DFT-r2SCAN predicts that Cd₄HgS₂TeSe₂ in Cm has a mass density of 5.778 g cm⁻³, an average nearest-neighbor distance ⟨dNN⟩ of 2.601 Å, a lattice parameter along the a axis of 22.53 Å, a unit-cell parameter b of 4.341 Å, a cell length c of 6.103 Å and a β (conventional cell) of 105.7 degrees.

vdW-DF predicts that the Cu3Au-type MnNi₃ (3 1 1) surface (4.2 Å slab) (remark: doubtful: it includes the strain energy of another functional's geometry) has a specific surface energy of 2.48 J m⁻².

DFT-PBEsol predicts that Mn₄Co₃Ni in I4/mmm (remark: without LO-TO splitting) has a highest Γ-point phonon frequency of 310 1/cm.

DFT-r2SCAN predicts that a neutral vacant indium site (VIn) (site 4 of 5) in In₅Al₃PSb₇ in Pm (supercell size: 32 atoms, reference: pure elements) (remark: doubtful) has an E_form of 2.94 eV.

DD-RSH-CAM predicts that ordered Cd₀.₇₅Hg₀.₂₅Te in I4̄2m has a calculated max. energy gap near EF of 1.265 eV and a calculated occupied-unoccupied gap of 1.265 eV. Experimentally, Cd0.75Hg0.25Te (alloy, F-43m) has an optical gap of 1.03 eV (film, electrodeposited, annealed at 300 C, optical absorption).

DFT-HSE06 predicts that neutral interstitial tin (Snᵢ) in Y₃Pt₁₂Sn in P4/mmm (32-atom supercell) has a density of states N(E) averaged over approximately EF ± 0.4 eV of 0.303 states/eV per atom.

optPBE-vdW predicts that Cs2AgPbCl6 in I4/m has a density of states N(E) averaged over approximately EF ± 0.4 eV of 0.155 states/eV per atom.

SevenNet-0 (machine-learned potential) gives Zr₂Ir₂NiCuAl₂ in P4̄m2 a ΔEf of -0.73 eV per atom.

HSE12 gives Ni3PtO8 in P-3m1 (remark: doubtful: it includes the strain energy of another functional's geometry) a formation energy referenced to the P3̄m1 phases of NiO₂ and PtO₂ of 30.00 meV per atom.

r2SCAN+D3(BJ) gives TaSnSSe₃ in Pm a ΔEf of -0.71 eV per atom.

DFT-PBEsol predicts that bismuth-site tungsten (WBi) in La₈Bi₃Te₄Se in R3̄m (site fraction 1/6) has a density of states N(E) averaged over approximately EF ± 0.4 eV of 0.515 states/eV per atom.

r2SCAN+D3(BJ) gives a two-dimensional structure of TaNiTe₂ in Pmna (1-layer-thick film) a WF of 4.37 eV.

DFT-PBEsol gives the BaPd₅Ga₂ (0 1 0) surface in Immm (10.6 Å slab) (remark: doubtful) a density of states N(E) averaged over approximately EF ± 0.2 eV of 0.345 states/eV per atom.

r2SCAN+rVV10 gives Ca₃Mn₆S₂I₁₆ in Cm (middle impurity pair) a calculated max. energy gap near EF of 1.664 eV and a calculated occupied-unoccupied gap of 0.000 eV.

HSE06+D3 gives a sheet of Sc2O2ClBr in Pmm2 (3 layers) a cleaving energy of 0.16 J m⁻².

PBEsol+D3(BJ) predicts that Ca₃SnPb₂Hg₃O₆Cl₆ in Cm (remark: doubtful: it includes the strain energy of another functional's geometry) has a formation energy referenced to the Cm phases of CaPbHgO₂Cl₂ and CaSnHgO₂Cl₂ of -3.066 meV per atom.